Crystal	Symmetry	Method	Result
cubic Ga3RuTm	Pm-3m	r2SCAN	nearest neighbours (Ru–Ga) 2.63 Å; nearest neighbours (Ga–Ga) 2.68 Å; nearest neighbours (Tm–Ga) 2.91 Å
hexagonal Ni2SbZr	P6_3/mmc	r2SCAN	nearest neighbours (Ni–Sb) 2.55 Å; nearest neighbours (Ni–Zr) 2.74 Å
hexagonal Be3O4Ra	P-62c	r2SCAN	nearest neighbours (Be–O) 1.56 Å; nearest neighbours (Ra–O) 2.71 Å
monoclinic Cs2Se3Tl2	C2/m	r2SCAN+rVV10	nearest neighbours (Tl–Se) 2.75 Å; nearest neighbours (Cs–Se) 3.56 Å
rhombohedral BaBrNSr	R3m	r2SCAN+rVV10	nearest neighbours (Sr–N) 2.66 Å; nearest neighbours (Ba–N) 2.72 Å; nearest neighbours (Sr–Br) 3.20 Å
tetragonal CuTc4Ti5	P4/mmm	r2SCAN	nearest neighbours (Ti–Tc) 2.59 Å; nearest neighbours (Ti–Cu) 2.70 Å
rhombohedral Au4LaMgSn2	R-3m	r2SCAN	nearest neighbours (Mg–Au) 2.80 Å; nearest neighbours (Au–Sn) 2.81 Å; nearest neighbours (La–Au) 3.20 Å
ScHfCr4	F222	r2SCAN	nearest neighbours (Cr–Cr) 2.52 Å; nearest neighbours (Hf–Cr) 2.89 Å; nearest neighbours (Sc–Cr) 2.96 Å